## zinc-blende GeSi (F-43m), Pt on Si's site, ordered model, neutral, 1e20 defects/cm³
r²SCAN + T-matrix and Boltzmann transport results
remark: this method missed its lab check; may not be converged in the phonon mesh; rough, as its electronic state depends on the k-points; the real, disordered material conducts heat much less well; rough, as an atom is too loosely held to be harmonic
phonon thermal conductivity at 200 K: 18.3 W/m-K
phonon thermal conductivity at 400 K: 15.7 W/m-K
phonon thermal conductivity at 600 K: 13.6 W/m-K